First-principles data

amorphous SiO2 surface bearing 4.1 OH groups per nm², reaction OH* + PhPO3H2 → C6H6O3P* + H2O (PhPO3H2 = phenylphosphonic acid), surface cell area 1.45 nm² | optB88-vdW//r2SCAN+rVV10 (remark: not checked against measurements; one patch of a glass that a learned potential made; the slab has a lower form) | reaction energy (from the separated reactants to the adsorbed products): -1.42 eV | reaction energy (from the separated reactants to the separated products): -0.76 eV | reaction energy (from the separated reactants to the separated products, with the surface annealed): -1.00 eV | desorption energy of the gaseous product: 0.66 eV
dissociative electron attachment to gas-phase Ga(O2CH)3 forming O2CH⁻ and Ga(O2CH)2 | PBE0-D3(BJ)//ωB97X-D3(BJ) (remark: not checked against measurements) | thermochemical threshold energy at 0 K: 1.03 eV
O2 molecule at an interstitial site in amorphous InGaZnO with an In:Ga:Zn ratio of 3:1:2, void-edge site that at charge 0 holds triplet O2 bound end-on to Zn, O–Zn = 2.45 Å, distal O not bonded to a metal | HISS (remark: a learned potential made the glass; not checked against measurements, and a related check on crystals missed; one site in one model; includes a lasting rearrangement of the glass) | transition level below conduction band (0/-1): 0.56 eV | transition level below conduction band (-1/-2): 1.03 eV
HBr-dosed m-HfO2(-111), initially clean, at an uptake of 1.5 HBr nm⁻², reaction HBr(g) → HBr(surface, split or whole), 1.31 nm² supercell | RPBE//r2SCAN+rVV10 (remark: not checked against measurements) | mean reaction energy (from zero up to this coverage): -1.25 eV | mean reaction energy (from 0.8 per nm² up to this coverage): -1.22 eV